{"compound": "Hf3NbAl2C2 (hafnium niobium aluminum carbide)", "space_group": "P3m1, No. 156", "system": "(11-20) surface plane, thickness t = 4.8 Å", "method": "HSE06 hybrid DFT", "near-Fermi-level density of states (DOS, window half-width ≈ 0.2 eV) [states/eV per atom]": 0.501}
{"compound": "Ta3MoN4 (tantalum molybdenum nitride)", "space_group": "P2/m, No. 10", "system": "point defect C_N (next to 1 Mo and 5 Ta), 1 in every 16 substituted", "method": "HSE06 hybrid DFT", "near-Fermi-level density of states (DOS, window half-width ≈ 0.4 eV) [states/eV per atom]": 0.270}